Computed values

- P at the Σ7 (321)[-111] symmetric tilt grain boundary in bcc W, interstitial, 1.06 solute atoms per nm²: r2SCAN meta-GGA shortest P-W distance 2.30 Å, Bader charge of the P solute -1.23 e, expansion normal to the boundary, relative to the clean one 0.12 Å